1. dehydrated amorphous SiO2 with 1.4 free OH groups per nm² and strained, exposed Si atoms, reaction [C4H9S]* + Hf(NMe2)4 → NMe2* + [C4H9S]Hf(NMe2)3 (Hf(NMe2)4 = tetrakis(dimethylamido)hafnium) at a full inhibitor layer of butanethiol (bound by BuSH → C4H9S* + H*; 0.7 per nm²), 1.45 nm² slab cell, gas phase at 10 Pa: transition-state theory on ωB97M-V//r²SCAN+rVV10 (remark: not checked against measurements; an unconfirmed saddle; one patch of a glass that a learned potential made; the separated products may be too high; the slab has a lower form; with estimated vibrations) log10 of the net rate per site in s⁻¹ at 150 °C, ignoring competing reactions -8.7, log10 of the net rate per site in s⁻¹ at 250 °C, ignoring competing reactions -4.8, log10 of the net rate per site in s⁻¹ at 350 °C, ignoring competing reactions -4.9
2. amorphous Al2O3 surface bearing 7.2 OH groups per nm², reaction [C5H7O2]* + MoCp2H2 → H* + [C5H7O2]MoH(C5H5)2 (MoCp2H2 = bis(cyclopentadienyl)dihydridomolybdenum) at a full inhibitor layer of acetylacetone (enol) (bound by Hacac + OH* → C5H7O2* + H2O; 3.6 per nm²), 1.11 nm² slab cell, gas phase at 10 Pa: transition-state theory on rev-vdW-DF2//r²SCAN+rVV10 (remark: not checked against measurements; from a constrained structure, not a true saddle; one patch of a glass that a learned potential made; the final products' energy is unknown; the slab has a lower form; with estimated vibrations) log10 of the net rate per site in s⁻¹ at 150 °C, ignoring competing reactions -98.8, log10 of the net rate per site in s⁻¹ at 250 °C, ignoring competing reactions -80.1, log10 of the net rate per site in s⁻¹ at 350 °C, ignoring competing reactions -67.3